{"formula": "AgMnInS3", "sg": "P1", "case": "+2% biaxial strain in the (001) plane", "xc": "r²SCAN", "magnetic moment [μB per atom]": 0.00}